Formula  Space group  Functional  Mean bond length between the Sr site and its 6 nearest neighbours [angstrom]
Li₂SrI₄  #12  HSE  3.295